Computed values

r2SCAN meta-GGA run on Mg2MnO6W (011) surface (space group P-1), on: cation (remark: with the H2O split) finished: adsorption energy of H2O on a metal or metalloid ion = -1.77 eV, adsorption energy of CO on a metal or metalloid ion less that of H2O = 1.21 eV
r2SCAN meta-GGA run on Ga9Li3Zn2 (013) surface (space group Immm) (remark: on (013), O next to Ga and Li, H to Ga) finished: energy of H2O's fragments side by side in r2SCAN = -1.01 eV
r2SCAN+rVV10 run on B2 RuGa (space group Pm-3m) finished: net moment = 0.0 μB/atom
RPBE run on SnMo6S8 (space group R-3), (10-11) surface finished: adsorption energy of CO by RPBE = -1.01 eV
r2SCAN+rVV10 run on Si3Te4 (space group R-3m) finished: energy of the cheapest swap of two unlike atoms = 0.82 eV
r2SCAN+rVV10 run on Bi4Ce2Zn (space group P-4m2) finished: largest atomic moment = 1.03 μB, magnetisation = 0.00 T, size of the spin polarisation at Fermi level = 5 %, lead of parallel spins over the best other order = -8 meV per magnetic atom
r2SCANh run on AlO16Sn7 (space group Immm) finished: energy of formation = -1.9 eV/atom
r2SCAN meta-GGA run on O12Os2Y5 (space group C2/m) finished: largest atomic moment = 0.70 μB, magnetisation = 0.00 T, lead of parallel spins over the best other order = -27 meV per magnetic atom
the study of doping limits (r2SCAN+rVV10, against HSE06's band edges) run on CsGaS2-mC16 finished: p-type doping limit above the valence-band top = 0.08 eV
r2SCAN+rVV10 run on S4SeZn5 (space group I-4) finished: volume = 20 Å³/atom
r2SCAN+rVV10 run on Ga2Mg2Se5 (space group P-3m1), point defect Vac_Ga[0], Ga-rich chemical potentials finished: defect formation energy = 3.5 eV
r2SCAN+rVV10 run on MnSn2Te4 (space group R-3m) finished: density = 6.39 g/cm³, energy above competing phases = 1 meV/atom, cohesive energy = 3.25 eV/atom, states at Fermi level = 0.35 per eV per atom